{"compound": "hexagonal boron nitride", "system": "Be dopant on a B site paired with a C dopant on a N site, at the measured lattice, charge 0, spin 1, about C2v symmetry, nucleus: B with 3 N at 1.44 to 1.45 Å, 3.74 Å from the atom with the most spin, mean of 2 alike", "method": "DFT-HSE06", "remark": "the ground state is unsure", "quadrupole coupling eQVzz/h of ¹¹B [MHz]": 3.70, "field-gradient asymmetry η": 0.07, "net spin on the atom (in its Voronoi cell) [electrons]": 0.008, "net s spin on the atom (in its PAW sphere) [electrons]": 0.002, "net p spin on the atom (in its PAW sphere) [electrons]": 0.005}